- ScGaAlInO6 (R3): PBE (remark: doubtful: it includes the strain energy of another functional's geometry) ScGaAl2O6–ScGaIn2O6 mixing energy (R3 endmembers as reference) 28.90 meV/atom